Simulation summary

With r2SCAN+rVV10 with independent particles and HSE06's gap, at long wavelengths, we obtain for Ba2CdTe3 [Pnma] (gap: HSE06, wavelength: 589, thickness: 500) a long-wave birefringence by independent particles of 0.007.